Relaxed structures from a DFT study of In on Si's site near the interface of amorphous SiO2 on amorphous InGaZnO4

They can include metastable forms and reference structures, such as a clean host or a free molecule. Learned potentials proposed many of the starting structures, and made any amorphous part.

A periodic cell (Ga20In21O150Si34Zn20, net moment 1 μB), relaxed in r2SCAN:
245
Lattice="11 0 0 0 11 0 0 0 26.3236" pbc="T T T"
Si 9.438 10.055 0.032
O 9.979 0.519 0.248
O 7.753 9.941 0.155
O 6.813 4.815 0.272
Zn 8.972 2.052 0.432
O 1.578 7.522 0.525
Zn 0.418 5.885 0.599
O 2.127 2.5 0.732
O 4.234 4.222 0.693
Ga 6.384 0.047 0.791
O 6.985 1.75 0.809
O 2.228 10.439 0.858
In 5.346 6.032 1.09
O 9.539 6.154 1.072
O 6.553 7.735 1.196
O 10.075 9.069 1.179
In 8.554 7.727 1.848
Ga 0.951 8.749 1.927
O 9.128 3.266 1.971
Zn 2.856 3.993 2.06
In 1.897 1.029 2.204
O 1.015 4.794 2.21
O 6.001 10.695 2.537
Zn 4.561 9.384 2.744
Ga 10.656 3.638 2.848
Zn 7.74 2.363 2.9
O 4.309 5.553 2.859
O 2.727 8.501 2.894
O 0.027 7.537 3.136
O 0.727 10.303 3.123
O 5.923 2.896 3.169
O 0.434 2.056 3.334
O 3.484 10.984 3.412
O 3.088 2.6 3.463
O 8.136 8.577 3.694
Ga 5.536 4.549 3.868
O 6.994 5.665 3.939
Zn 0.77 5.93 3.924
Zn 3.634 7.072 3.913
Zn 7.396 10.319 3.886
O 8.471 0.948 4.086
In 5.015 1.247 4.057
Ga 2.193 9.908 4.202
O 5.123 8.275 4.367
O 10.331 4.536 4.497
In 10.545 0.66 4.607
In 9.926 8.174 4.782
Zn 6.82 7.419 4.919
O 2.357 6.151 4.998
Ga 2.483 2.217 5.171
In 8.38 4.912 5.346
O 6.187 10.957 5.321
O 1.644 0.58 5.426
O 4.716 4.606 5.517
O 7.166 3.239 5.692
O 2.549 9.032 5.743
O 10.382 9.909 5.714
O 4.161 1.858 5.934
O 8.567 6.942 5.864
Zn 5.049 9.367 6.024
O 0.136 7.045 6.136
In 7.828 1.3 6.291
O 10 1.889 6.288
O 1.806 3.56 6.303
Ga 3.099 4.984 6.334
Zn 10.815 3.67 6.351
Ga 1.834 7.541 6.562
Ga 5.61 3.582 6.816
O 6.207 7.986 6.989
O 9.391 4.79 7.307
In 1.954 10.512 7.279
O 2.951 6.399 7.487
Ga 9.921 6.654 7.508
O 8.08 10.612 7.54
O 6.065 1.868 7.647
Zn 9.955 9.901 7.601
O 4.211 10.168 7.584
Ga 4.453 0.995 7.679
O 6.513 4.97 7.786
O 3.936 3.91 7.927
Ga 7.48 8.908 7.929
O 1.537 8.651 8.226
O 2.697 1.261 8.272
Zn 10.279 1.68 8.327
O 9.177 8.186 8.28
Zn 5.663 6.666 8.431
O 0.25 0.026 8.453
O 8.439 2.265 8.481
Ga 2.331 3.04 8.465
Ga 7.923 4.063 8.627
O 0.496 3.264 8.747
O 0.295 6.195 8.79
Ga 6.801 1.469 9.402
In 2.243 6.966 9.43
O 4.313 7.643 9.515
O 6.804 9.09 9.647
O 5.004 0.713 9.718
Ga 10.732 4.7 9.658
Zn 4.801 4.116 9.839
In 4.721 9.621 9.763
O 6.579 3.296 9.969
O 8.905 4.917 9.96
Zn 0.871 9.632 9.968
O 3.085 3.049 10.257
O 6.258 6.137 10.478
O 3.45 5.567 10.595
O 2.793 10.112 10.739
O 7.641 0.7 10.863
In 3.093 1.122 10.934
In 8.331 9.626 10.934
O 10.282 10.323 10.858
O 1.349 8.008 11.111
O 0.504 4.979 11.321
Ga 7.9 5.862 11.25
Ga 4.74 6.74 11.339
O 9.751 2.515 11.423
Zn 2.329 4.274 11.536
O 8.945 7.316 11.684
Ga 10.543 0.889 11.825
In 7.727 2.661 11.809
O 1.239 1.591 11.956
O 4.728 8.511 12.049
O 5.699 2.508 12.389
In 0.115 6.904 12.363
Zn 10.564 3.829 12.614
O 7.599 4.639 12.6
In 2.664 8.942 12.725
O 7.557 9.483 12.869
O 3.578 1.085 13.023
O 4.54 5.707 13.077
O 9.898 0.054 13.415
O 2.165 6.857 13.398
Si 5.067 1.499 13.531
O 2.419 4.152 13.461
Ga 5.729 9.176 13.536
O 10.221 5.491 13.647
Zn 8.503 7.901 13.573
O 5.898 0.116 13.685
O 10.4 8.397 13.714
Zn 7.883 0.205 13.782
O 1.353 10.191 13.761
In 5.934 4.223 13.873
Si 3.085 5.606 13.894
In 1.866 1.99 13.973
O 8.189 2.105 14.018
O 10.835 2.679 14.148
Si 10.821 9.898 14.152
O 6.608 7.698 14.361
O 4.047 9.188 14.509
O 5.05 2.529 14.758
Si 9.441 2.551 14.98
Si 9.75 5.452 15.193
O 8.636 6.645 15.399
O 9.077 4.03 15.545
O 6.357 5.251 15.533
O 3.416 5.606 15.477
Si 6.979 6.695 15.598
O 10.378 10.043 15.719
O 2.135 1.975 15.943
O 0.03 5.696 16.13
Si 4.023 9.635 16.085
O 9.692 1.554 16.223
O 5.364 10.515 16.287
O 7.887 10.742 16.417
O 2.723 10.473 16.52
Si 9.487 0.01 16.654
O 4.397 3.667 17.023
Si 3.584 5.039 16.99
O 6.612 7.379 17.006
Si 2.456 0.969 17.133
O 4.166 8.379 17.076
Si 6.506 0.114 17.235
O 6.29 1.71 17.398
O 2.085 4.852 17.593
Si 0.598 5.485 17.618
Si 5.222 7.427 17.845
Si 4.951 2.476 17.939
O 3.764 1.377 18.021
O 4.44 6.028 17.95
O 1.228 0.92 18.18
O 9.877 10.774 18.194
O 0.666 6.969 18.265
O 10.594 4.551 18.479
O 6.516 10.427 18.697
Si 10.898 0.713 19.047
O 10.077 2.083 19.295
O 5.716 7.971 19.289
O 5.354 3.09 19.386
O 2.685 8.076 19.607
Si 1.229 7.367 19.711
Si 10.354 3.595 19.762
Si 5.952 9.475 19.872
O 3.143 4.019 20.442
O 0.231 8.411 20.433
O 4.466 9.899 20.381
O 0.282 0.041 20.456
O 1.375 6.037 20.609
O 0.675 3.527 20.681
Si 4.726 3.834 20.663
O 9.132 4.157 20.678
O 5.3 5.34 20.889
Si 3.397 8.8 20.881
Si 1.8 4.572 21.117
O 6.908 9.498 21.161
Si 0.659 9.723 21.294
O 2.235 9.606 21.663
O 4.046 7.613 21.792
O 4.986 2.968 21.993
Si 5.04 6.374 22.104
O 6.194 0.7 22.317
Si 8.81 3.956 22.254
O 7.574 2.958 22.436
O 6.478 6.965 22.48
Si 6.846 10.26 22.615
O 1.956 4.684 22.722
O 10.892 9.75 22.692
Si 6.166 2.229 22.822
O 8.956 7.955 22.822
O 10.177 3.481 22.981
O 8.466 5.358 23.029
O 8.397 10.518 23.058
Si 7.871 6.848 23.25
O 4.416 5.521 23.369
Si 9.499 9.389 23.377
O 6.092 9.422 23.755
Si 2.956 5.052 23.926
O 5.875 2.241 24.386
Si 10.532 3.539 24.561
O 2.384 6.35 24.732
O 0.715 2.462 24.817
O 3.043 3.671 24.819
O 7.609 6.961 24.859
O 9.779 9.312 24.959
O 2.946 0.938 25.118
O 2.816 9.13 25.051
O 10.839 5.008 25.214
O 9.071 3.238 25.267
Si 2.207 2.376 25.442
In 6.178 8.499 25.549
Si 2.756 7.618 25.688
In 8.631 5.276 25.801
Si 3.2 10.5 25.883
In 5.762 3.139 26.133
O 4.312 7.385 26.153
O 4.827 10.36 26.288

A periodic cell (Ga20In21O150Si34Zn20, net moment 1 μB), relaxed in HSE06:
245
Lattice="11 0 0 0 11 0 0 0 26.3236" pbc="T T T"
O 7.778 9.958 0.134
O 10.005 0.521 0.15
O 6.782 4.853 0.236
Zn 9.037 2.059 0.436
O 1.579 7.566 0.516
O 4.245 4.137 0.611
Zn 0.402 5.923 0.599
Ga 6.406 0.05 0.779
O 7.027 1.745 0.785
O 2.118 2.537 0.752
O 2.363 10.52 0.87
In 5.372 6.094 1.07
O 9.518 6.187 1.055
O 6.61 7.743 1.123
O 10.088 9.097 1.159
In 8.582 7.773 1.839
O 9.122 3.262 1.972
Ga 0.939 8.732 1.965
Zn 2.801 4.001 2.108
In 1.92 1.04 2.218
O 0.982 4.817 2.208
O 5.988 10.693 2.506
O 4.312 5.485 2.752
Zn 4.535 9.407 2.782
Zn 7.737 2.361 2.909
Ga 10.646 3.64 2.851
O 2.701 8.501 2.9
O 5.902 2.875 3.141
O 10.98 7.539 3.134
O 0.745 10.314 3.087
O 0.411 2.043 3.296
O 3.064 2.593 3.463
O 3.485 10.987 3.457
O 8.127 8.589 3.67
Ga 5.523 4.523 3.854
O 6.966 5.641 3.921
Zn 3.616 7.043 3.876
Zn 7.381 10.332 3.877
Zn 0.723 5.938 3.963
O 8.469 0.947 4.08
In 5.016 1.246 4.069
Ga 2.17 9.92 4.215
O 5.104 8.248 4.346
O 10.298 4.529 4.488
In 10.537 0.676 4.601
In 9.892 8.174 4.787
Zn 6.804 7.407 4.892
O 2.352 6.134 4.971
Ga 2.481 2.209 5.183
In 8.356 4.912 5.343
O 6.173 10.959 5.303
O 1.63 0.58 5.414
O 4.689 4.597 5.49
O 7.144 3.238 5.664
O 2.522 9.033 5.743
O 10.415 9.902 5.66
O 8.546 6.932 5.817
O 4.162 1.866 5.918
Zn 5.052 9.357 6.02
O 0.126 7.041 6.115
In 7.826 1.319 6.294
O 9.989 1.888 6.269
O 1.789 3.565 6.266
Ga 3.075 4.981 6.323
Zn 10.801 3.665 6.354
Ga 1.815 7.549 6.569
Ga 5.589 3.586 6.801
O 6.212 7.994 6.99
O 9.377 4.802 7.282
In 1.94 10.509 7.279
O 2.916 6.391 7.475
Ga 9.933 6.642 7.504
O 8.103 10.593 7.45
O 6.043 1.874 7.63
Zn 9.966 9.892 7.55
O 4.196 10.172 7.571
Ga 4.437 0.995 7.668
O 6.503 4.965 7.76
O 3.908 3.904 7.91
Ga 7.489 8.921 7.912
O 2.679 1.267 8.207
O 9.177 8.178 8.225
O 1.535 8.647 8.221
Zn 10.263 1.672 8.327
O 0.237 0.012 8.434
O 8.412 2.268 8.442
Zn 5.692 6.678 8.441
Ga 2.318 3.025 8.474
Ga 7.904 4.062 8.618
O 0.486 3.269 8.727
O 0.299 6.189 8.782
Ga 6.755 1.511 9.393
In 2.251 6.975 9.426
O 4.314 7.652 9.51
O 6.811 9.15 9.62
O 4.973 0.721 9.694
Ga 10.734 4.701 9.656
In 4.707 9.63 9.734
Zn 4.773 4.095 9.829
O 6.566 3.324 9.949
O 8.907 4.899 9.938
Zn 0.864 9.637 9.99
O 3.063 3.022 10.254
O 6.292 6.186 10.468
O 3.472 5.564 10.576
O 2.807 10.123 10.746
O 7.624 0.742 10.813
In 8.305 9.733 10.919
O 10.272 10.352 10.872
In 3.117 1.121 11.001
O 1.358 7.992 11.108
Ga 7.916 5.839 11.247
O 0.504 4.969 11.316
Ga 4.76 6.737 11.333
O 9.749 2.491 11.456
Zn 2.333 4.287 11.525
O 8.985 7.254 11.698
In 7.723 2.643 11.816
Ga 10.569 0.887 11.883
O 1.263 1.582 12.004
O 4.728 8.498 12.054
O 5.711 2.482 12.359
In 0.113 6.897 12.363
Zn 10.556 3.824 12.621
O 7.594 4.613 12.583
In 2.678 8.912 12.726
O 7.569 9.495 12.835
O 3.599 1.113 13.062
O 4.561 5.696 13.064
O 2.189 6.847 13.382
O 9.921 0.029 13.451
Si 5.106 1.518 13.541
O 2.449 4.157 13.451
Zn 8.511 7.906 13.533
Ga 5.745 9.182 13.522
O 5.918 0.116 13.68
O 10.26 5.477 13.669
O 10.405 8.375 13.726
Zn 7.898 0.188 13.847
O 1.368 10.128 13.759
In 5.946 4.198 13.88
Si 3.114 5.607 13.883
In 1.908 2.045 14.002
O 8.228 2.092 14.031
O 10.862 2.674 14.155
Si 10.843 9.865 14.169
O 6.652 7.728 14.363
O 4.077 9.189 14.507
O 5.106 2.519 14.776
Si 9.474 2.542 14.989
Si 9.771 5.446 15.206
O 8.657 6.63 15.401
O 6.368 5.275 15.501
O 3.429 5.608 15.466
O 9.114 4.018 15.561
Si 7.009 6.704 15.584
O 10.406 10.019 15.739
O 2.113 1.965 15.971
Si 4.058 9.641 16.076
O 9.735 1.542 16.227
O 0.037 5.708 16.155
O 5.398 10.519 16.285
O 7.918 10.758 16.411
O 2.762 10.477 16.513
Si 9.522 0.003 16.658
O 4.405 3.676 17.018
Si 3.604 5.051 16.977
O 6.643 7.379 16.996
Si 2.478 0.959 17.139
O 4.201 8.388 17.069
Si 6.534 0.125 17.228
O 6.313 1.715 17.406
O 2.11 4.876 17.59
Si 0.62 5.491 17.63
Si 5.254 7.43 17.825
Si 4.968 2.483 17.919
O 4.465 6.038 17.93
O 3.789 1.382 18.013
O 1.274 0.871 18.212
O 9.9 10.771 18.2
O 0.68 6.962 18.3
O 10.634 4.546 18.496
O 6.55 10.428 18.683
Si 10.931 0.695 19.054
O 10.132 2.076 19.296
O 5.744 7.972 19.271
O 5.361 3.106 19.366
O 2.706 8.084 19.612
Si 1.261 7.363 19.734
Si 10.383 3.586 19.765
Si 5.987 9.472 19.847
O 4.508 9.897 20.372
O 0.285 0.028 20.473
O 3.141 3.985 20.461
O 0.267 8.401 20.464
Si 4.728 3.828 20.645
O 1.43 6.043 20.642
O 0.675 3.546 20.723
O 9.139 4.127 20.663
O 5.275 5.339 20.881
Si 3.428 8.814 20.871
Si 1.819 4.569 21.143
O 6.957 9.492 21.124
Si 0.696 9.721 21.305
O 2.276 9.631 21.653
O 4.066 7.628 21.79
O 5.017 2.956 21.962
Si 5.048 6.383 22.087
Si 8.825 3.952 22.238
O 6.243 0.689 22.277
O 7.596 2.954 22.446
O 6.498 6.957 22.431
Si 6.9 10.252 22.57
O 10.944 9.73 22.713
Si 6.19 2.211 22.78
O 1.991 4.675 22.751
O 8.979 7.949 22.786
O 10.18 3.489 22.99
O 8.479 5.36 22.986
O 8.448 10.512 23.015
Si 7.887 6.848 23.2
O 4.435 5.55 23.372
Si 9.532 9.373 23.354
O 6.155 9.409 23.708
Si 2.974 5.111 23.939
O 5.856 2.214 24.336
Si 10.537 3.595 24.561
O 2.403 6.423 24.713
O 0.741 2.544 24.826
O 7.613 6.956 24.806
O 3.067 3.773 24.917
O 9.771 9.275 24.939
O 2.972 1.015 25.112
O 2.838 9.19 25.056
O 10.828 5.07 25.193
O 9.084 3.295 25.29
Si 2.22 2.433 25.468
In 6.219 8.53 25.507
Si 2.761 7.681 25.689
In 8.629 5.33 25.785
Si 3.26 10.569 25.861
In 5.907 3.123 26.053
O 4.315 7.421 26.161
O 4.896 10.41 26.188
Si 9.457 10.059 26.316

A periodic cell (Ga20In21O150Si34Zn20, net moment 1 μB), relaxed in HSE06:
245
Lattice="11 0 0 0 11 0 0 0 26.3236" pbc="T T T"
O 10.065 0.514 0.099
O 7.816 9.971 0.123
O 6.577 4.821 0.155
Zn 9.087 2.046 0.392
O 1.576 7.579 0.537
Zn 0.389 5.917 0.568
O 2.026 2.622 0.745
Ga 6.448 0.051 0.798
O 7.118 1.727 0.807
O 2.489 10.583 0.925
O 9.488 6.141 1.042
O 6.714 7.762 1.115
O 10.123 9.108 1.147
O 4.335 2.957 1.184
In 5.463 6.175 1.186
O 9.12 3.286 1.92
In 8.676 7.771 1.872
Ga 0.918 8.726 1.991
In 1.948 1.086 2.231
Zn 2.803 3.991 2.177
O 0.978 4.837 2.216
O 5.959 10.682 2.503
O 4.257 5.45 2.682
Zn 7.739 2.328 2.825
Ga 10.634 3.646 2.821
Zn 4.476 9.435 2.778
O 2.654 8.502 2.925
O 10.899 7.538 3.13
O 0.735 10.327 3.085
O 5.923 2.861 3.192
O 0.369 2.034 3.256
O 3.465 10.99 3.516
O 3.006 2.594 3.554
O 8.114 8.605 3.669
Ga 5.478 4.508 3.839
O 6.911 5.644 3.85
Zn 3.574 7.038 3.873
Zn 7.351 10.338 3.874
Zn 0.681 5.939 3.956
O 8.445 0.951 4.068
In 4.991 1.255 4.085
Ga 2.129 9.937 4.245
O 5.069 8.235 4.322
O 10.264 4.521 4.471
In 10.512 0.68 4.582
In 9.849 8.178 4.821
Zn 6.774 7.412 4.852
O 2.317 6.118 4.96
Ga 2.461 2.194 5.261
In 8.318 4.91 5.304
O 6.15 10.955 5.308
O 1.596 0.576 5.449
O 4.663 4.608 5.48
O 7.122 3.253 5.686
O 10.41 9.907 5.658
O 8.486 6.916 5.782
O 2.501 9.027 5.756
O 4.158 1.875 5.955
Zn 5.026 9.353 6.015
O 0.094 7.031 6.119
In 7.809 1.326 6.288
O 9.97 1.886 6.261
O 1.758 3.567 6.318
Zn 10.764 3.668 6.337
Ga 3.049 4.985 6.324
Ga 1.78 7.553 6.581
Ga 5.559 3.587 6.805
O 6.187 8.005 6.988
O 9.35 4.806 7.266
In 1.932 10.503 7.306
O 8.094 10.595 7.441
O 2.892 6.398 7.47
Ga 9.924 6.621 7.525
Zn 9.954 9.898 7.549
O 6.037 1.873 7.64
O 4.178 10.169 7.58
Ga 4.432 0.99 7.696
O 6.474 4.967 7.769
O 3.892 3.915 7.91
Ga 7.47 8.927 7.903
O 2.668 1.271 8.221
O 9.159 8.171 8.194
O 1.506 8.639 8.232
Zn 10.253 1.674 8.326
O 0.222 0.01 8.444
O 8.406 2.275 8.441
Zn 5.678 6.683 8.435
Ga 2.3 3.032 8.477
Ga 7.89 4.068 8.608
O 0.469 3.256 8.758
O 0.29 6.174 8.79
Ga 6.754 1.519 9.395
In 2.243 6.972 9.431
O 4.303 7.653 9.51
O 6.81 9.156 9.619
O 4.969 0.72 9.702
Ga 10.723 4.689 9.675
In 4.705 9.628 9.749
Zn 4.769 4.099 9.826
O 8.896 4.908 9.929
O 6.561 3.329 9.952
Zn 0.851 9.637 10.005
O 3.059 3.026 10.254
O 6.29 6.197 10.469
O 3.466 5.566 10.578
O 2.798 10.125 10.748
O 7.621 0.749 10.813
In 8.296 9.744 10.924
O 10.265 10.357 10.886
In 3.106 1.124 11
O 1.355 7.992 11.114
Ga 7.912 5.845 11.247
O 0.5 4.973 11.326
Ga 4.758 6.738 11.334
O 9.746 2.498 11.464
Zn 2.33 4.287 11.529
O 8.986 7.257 11.699
In 7.722 2.647 11.82
Ga 10.564 0.894 11.893
O 1.26 1.588 12.01
O 4.73 8.506 12.048
O 5.71 2.487 12.36
In 0.113 6.9 12.372
Zn 10.554 3.829 12.633
O 7.594 4.618 12.583
In 2.68 8.915 12.73
O 7.571 9.504 12.843
O 3.598 1.116 13.059
O 4.564 5.7 13.06
O 2.193 6.85 13.388
O 9.921 0.036 13.463
Si 5.105 1.522 13.54
O 2.451 4.16 13.454
Zn 8.514 7.911 13.533
Ga 5.75 9.186 13.521
O 5.919 0.122 13.681
O 10.26 5.482 13.675
O 10.407 8.382 13.732
O 1.37 10.133 13.759
Zn 7.897 0.194 13.875
In 5.947 4.201 13.881
Si 3.119 5.609 13.884
In 1.912 2.049 14.009
O 8.23 2.102 14.041
O 10.866 2.679 14.163
Si 10.847 9.871 14.175
O 6.655 7.724 14.355
O 4.083 9.19 14.504
O 5.1 2.524 14.775
Si 9.478 2.55 14.999
Si 9.779 5.454 15.214
O 8.665 6.639 15.407
O 6.38 5.275 15.501
O 3.448 5.603 15.463
O 9.123 4.027 15.573
Si 7.016 6.706 15.581
O 10.423 10.027 15.748
O 2.117 1.967 15.977
Si 4.066 9.64 16.074
O 9.743 1.55 16.236
O 0.053 5.718 16.154
O 5.41 10.513 16.283
O 7.929 10.763 16.396
O 2.772 10.48 16.508
Si 9.532 0.011 16.663
O 4.428 3.673 17.024
Si 3.624 5.045 16.975
O 6.647 7.387 16.989
Si 2.486 0.958 17.143
O 4.204 8.385 17.063
Si 6.547 0.121 17.223
O 6.322 1.709 17.409
O 2.129 4.864 17.58
Si 0.645 5.49 17.624
Si 5.259 7.431 17.82
Si 4.98 2.478 17.93
O 4.477 6.037 17.927
O 3.796 1.381 18.016
O 1.283 0.857 18.215
O 9.899 10.782 18.207
O 0.715 6.957 18.3
O 10.661 4.541 18.485
O 6.579 10.418 18.673
Si 10.941 0.694 19.063
O 10.161 2.083 19.311
O 5.752 7.968 19.265
O 5.372 3.093 19.378
O 2.734 8.099 19.599
Si 1.298 7.361 19.732
Si 10.415 3.597 19.766
Si 6.013 9.465 19.84
O 4.539 9.906 20.368
O 0.29 0.02 20.48
O 3.168 3.963 20.509
O 0.297 8.394 20.458
O 9.171 4.158 20.647
O 1.487 6.049 20.645
O 0.703 3.566 20.73
Si 4.758 3.82 20.665
O 5.295 5.338 20.877
Si 3.455 8.824 20.862
O 6.991 9.469 21.109
Si 1.85 4.577 21.172
Si 0.718 9.713 21.303
O 2.301 9.641 21.643
O 4.089 7.637 21.778
O 5.077 2.958 21.983
Si 5.071 6.391 22.076
O 6.271 0.662 22.25
Si 8.851 3.947 22.216
O 7.668 2.892 22.381
O 6.52 6.969 22.415
Si 6.931 10.229 22.555
O 10.972 9.698 22.714
Si 6.259 2.183 22.762
O 2.014 4.702 22.782
O 9.006 7.911 22.794
O 10.213 3.523 22.973
O 8.444 5.325 22.981
O 8.479 10.481 23.002
Si 7.896 6.824 23.201
Si 9.558 9.339 23.347
O 4.463 5.57 23.367
O 6.184 9.389 23.694
Si 3.014 5.137 23.962
O 5.995 2.18 24.326
Si 10.57 3.647 24.542
O 2.463 6.455 24.747
O 0.787 2.598 24.779
O 7.609 6.926 24.808
O 9.79 9.242 24.934
O 3.14 3.819 24.963
O 3.011 1.067 25.146
O 2.877 9.219 25.115
O 10.845 5.112 25.174
O 9.117 3.318 25.274
Si 2.245 2.492 25.468
In 6.269 8.544 25.506
Si 2.791 7.705 25.744
In 8.528 5.271 25.823
Si 3.326 10.615 25.882
In 5.803 2.995 26.076
O 4.969 10.438 26.147
O 4.334 7.44 26.263
Si 9.49 10.059 26.293

A periodic cell (Ga20In21O150Si34Zn20, charge -1), relaxed in HSE06:
245
Lattice="11 0 0 0 11 0 0 0 26.3236" pbc="T T T"
Si 9.433 10.041 0.025
O 9.956 0.508 0.206
O 7.752 9.922 0.161
O 6.838 4.804 0.275
Zn 8.958 2.049 0.391
O 1.592 7.539 0.533
Zn 0.429 5.89 0.596
O 2.116 2.486 0.698
O 4.268 4.22 0.675
Ga 6.383 0.044 0.776
O 6.977 1.746 0.802
O 2.281 10.466 0.859
In 5.325 5.985 1.076
O 9.552 6.178 1.068
O 6.568 7.682 1.162
O 10.075 9.07 1.177
In 8.544 7.738 1.823
O 9.158 3.251 1.944
Ga 0.963 8.744 1.948
Zn 2.903 3.976 2.006
In 1.925 1.039 2.197
O 1.031 4.787 2.2
O 6.006 10.689 2.521
Ga 10.675 3.633 2.83
Zn 4.565 9.393 2.781
Zn 7.749 2.373 2.867
O 4.343 5.594 2.888
O 2.731 8.514 2.913
O 0.749 10.314 3.1
O 5.949 2.894 3.231
O 0.053 7.539 3.151
O 0.444 2.049 3.316
O 3.087 2.589 3.445
O 3.496 10.991 3.436
O 8.151 8.579 3.668
Ga 5.53 4.563 3.875
Zn 0.808 5.919 3.903
Zn 3.645 7.082 3.93
Zn 7.417 10.336 3.866
O 7.007 5.646 3.966
O 8.486 0.965 4.07
In 5.025 1.249 4.062
Ga 2.192 9.922 4.208
O 5.138 8.298 4.396
O 10.337 4.536 4.479
In 10.547 0.674 4.588
In 9.929 8.16 4.771
Zn 6.833 7.419 4.889
O 2.357 6.168 5.032
Ga 2.483 2.209 5.153
In 8.405 4.925 5.346
O 6.222 10.987 5.311
O 1.632 0.58 5.42
O 4.717 4.591 5.535
O 7.207 3.267 5.748
O 10.341 9.917 5.655
O 8.576 6.947 5.848
O 2.509 9.047 5.755
O 4.149 1.834 5.915
Zn 5.111 9.393 6.038
O 0.136 7.087 6.162
In 7.843 1.317 6.279
O 10.008 1.894 6.272
O 1.812 3.559 6.271
Zn 10.825 3.671 6.328
Ga 3.098 4.975 6.344
Ga 1.847 7.536 6.569
Ga 5.637 3.609 6.833
O 6.234 8.005 7.024
O 9.411 4.813 7.308
In 1.952 10.515 7.278
O 2.936 6.383 7.509
Ga 9.94 6.668 7.521
Zn 9.961 9.909 7.547
O 8.093 10.629 7.519
O 6.051 1.884 7.641
O 4.223 10.182 7.579
Ga 4.444 1.011 7.655
O 6.516 4.981 7.821
O 3.926 3.892 7.936
Ga 7.505 8.935 7.939
O 2.695 1.256 8.246
Zn 10.285 1.682 8.313
O 9.191 8.201 8.27
O 1.582 8.66 8.253
O 0.247 0.014 8.433
O 8.437 2.273 8.466
Ga 2.338 3.019 8.493
Zn 5.713 6.696 8.467
Ga 7.94 4.066 8.623
O 0.512 3.271 8.75
O 0.306 6.213 8.816
Ga 6.787 1.5 9.388
In 2.269 6.977 9.442
O 4.333 7.658 9.543
O 6.818 9.137 9.649
O 5 0.722 9.715
Ga 10.756 4.708 9.661
In 4.718 9.641 9.723
Zn 4.799 4.094 9.835
O 6.589 3.312 9.968
O 8.929 4.888 9.967
Zn 0.886 9.631 9.982
O 3.086 3.022 10.279
O 6.31 6.187 10.5
O 3.492 5.565 10.598
O 7.646 0.735 10.826
O 2.83 10.121 10.771
In 8.329 9.725 10.915
O 10.299 10.338 10.884
In 3.15 1.118 11.01
O 1.379 7.992 11.134
O 0.525 4.964 11.329
Ga 7.935 5.836 11.265
Ga 4.776 6.739 11.353
O 9.767 2.478 11.475
Zn 2.356 4.288 11.543
O 9.004 7.253 11.712
In 7.738 2.649 11.805
Ga 10.592 0.876 11.885
O 1.286 1.569 12.019
O 4.74 8.486 12.094
O 5.735 2.478 12.387
In 0.131 6.89 12.372
Zn 10.576 3.813 12.626
O 7.612 4.609 12.602
In 2.693 8.911 12.737
O 7.581 9.49 12.835
O 3.621 1.111 13.081
O 4.577 5.689 13.09
O 2.204 6.84 13.407
O 9.944 0.022 13.458
O 2.465 4.151 13.473
Zn 8.528 7.909 13.542
Ga 5.761 9.181 13.543
Si 5.126 1.515 13.566
O 5.938 0.112 13.708
O 10.257 5.468 13.664
O 10.421 8.367 13.742
Zn 7.919 0.193 13.807
O 1.386 10.118 13.791
In 5.966 4.193 13.896
Si 3.13 5.602 13.905
In 1.926 2.037 14.014
O 8.246 2.086 14.038
O 10.882 2.672 14.172
Si 10.857 9.857 14.185
O 6.683 7.739 14.396
O 4.096 9.195 14.534
O 5.123 2.518 14.801
Si 9.49 2.532 14.998
Si 9.785 5.432 15.205
O 8.681 6.62 15.427
O 6.384 5.278 15.516
O 3.445 5.605 15.489
O 9.125 4.008 15.57
Si 7.034 6.702 15.608
O 10.404 10.009 15.751
O 2.131 1.953 15.984
O 0.074 5.683 16.128
Si 4.077 9.64 16.101
O 9.747 1.53 16.236
O 5.407 10.528 16.322
O 2.776 10.467 16.546
O 7.925 10.751 16.464
Si 9.529 10.995 16.677
O 4.412 3.676 17.048
Si 3.62 5.056 17.003
O 6.671 7.37 17.026
O 4.228 8.382 17.085
Si 2.494 0.954 17.16
Si 6.543 0.13 17.269
O 6.326 1.722 17.438
O 2.123 4.896 17.615
Si 0.629 5.502 17.618
Si 5.279 7.43 17.85
O 3.801 1.381 18.035
Si 4.978 2.485 17.953
O 4.489 6.039 17.953
O 1.291 0.874 18.233
O 0.664 6.995 18.246
O 9.926 10.762 18.215
O 10.631 4.56 18.474
O 6.547 10.442 18.729
Si 10.942 0.702 19.068
O 10.134 2.083 19.275
O 5.759 7.98 19.294
O 5.364 3.102 19.4
O 2.688 8.1 19.59
Si 10.387 3.595 19.745
Si 1.237 7.387 19.689
Si 5.975 9.479 19.887
O 0.244 8.42 20.427
O 4.483 9.893 20.381
O 0.284 0.045 20.494
O 3.16 4.023 20.482
O 9.148 4.135 20.642
O 1.392 6.044 20.554
O 0.696 3.542 20.677
Si 4.742 3.831 20.683
O 5.318 5.335 20.903
Si 3.407 8.8 20.869
Si 1.807 4.598 21.113
O 6.92 9.501 21.178
Si 0.673 9.717 21.308
O 2.251 9.605 21.659
O 4.046 7.605 21.768
O 5.014 2.953 21.996
Si 5.033 6.37 22.11
Si 8.822 3.951 22.219
O 6.213 0.692 22.351
O 7.601 2.937 22.395
O 6.459 6.969 22.505
Si 6.875 10.257 22.633
O 1.92 4.77 22.707
O 10.915 9.71 22.708
Si 6.199 2.229 22.83
O 8.95 7.95 22.806
O 8.459 5.361 22.944
O 10.184 3.497 22.962
O 8.434 10.516 23.042
Si 7.874 6.834 23.234
O 4.388 5.522 23.357
Si 9.51 9.368 23.377
O 6.15 9.41 23.778
Si 2.929 5.06 23.924
O 5.935 2.29 24.387
Si 10.526 3.544 24.544
O 2.987 3.65 24.743
O 0.684 2.447 24.806
O 2.389 6.354 24.755
O 7.638 6.928 24.84
O 9.766 9.284 24.958
O 2.934 0.935 25.082
O 2.819 9.136 25.052
O 9.066 3.251 25.238
O 10.834 5.003 25.211
Si 2.188 2.37 25.41
In 6.196 8.464 25.553
Si 2.768 7.629 25.698
In 8.64 5.267 25.831
Si 3.217 10.514 25.866
In 5.747 3.153 26.143
O 4.322 7.396 26.153
O 4.845 10.381 26.244
